{"compound": "Lu-substituted GaN in the layered hexagonal phase, kept flat, with Lu at 33.3% cation-site occupancy", "system": "on a wurtzite-phase (0001) template at -2% epitaxial strain, single quasirandom Ga32Lu16N48 supercell", "method": "r²SCAN+rVV10", "remark": "not checked against measurements", "energy relative to the wurtzite film [meV per formula unit]": 445.9}
{"compound": "AlN, layered hexagonal, buckling suppressed by constraint, cation-site dopants Mg (16.7%) and Zr (16.7%)", "system": "on a wurtzite-phase (0001) template at -3% epitaxial strain, single quasirandom Al32Mg8Zr8N48 supercell", "method": "PBEsol", "remark": "not checked against measurements", "energy relative to the wurtzite film [meV per formula unit]": 435.6}